BaTlPb in P3m1 | r2SCAN meta-GGA | formation energy per atom -0.56 eV atom⁻¹
BeFeF4 in I41/amd | a learned potential, harmonic, on a structure that the potential relaxed and DFT didn't | minimum optical mode frequency at Γ from a machine-learning force field (MLFF, imaginary modes negative) 76 cm-1 | ML-potential frequency of the top Gamma-point phonon excluding the LO shift 881 cm-1 | MLIP-predicted frequency of the softest cell-doubling mode (negative for an unstable mode) 82 cm-1 | largest imaginary phonon frequency from a machine-learning potential (given as negative, 0 if none) 0 cm-1 | upper limit of the phonon spectrum predicted by an ML potential 980 cm-1 | average phonon frequency from a machine-learning interatomic potential 363 cm-1